DFT results

We ran derived from the RPA on formation and cohesion (on r²SCAN's orbitals) on CuInSnS4 in Imma and found that its RPA formation energy per S atom is -1.08 eV.
We ran derived from the RPA on formation and cohesion (on r²SCAN's orbitals) on roquesite (CuInS₂) and found that its RPA formation energy per S atom is -1.26 eV.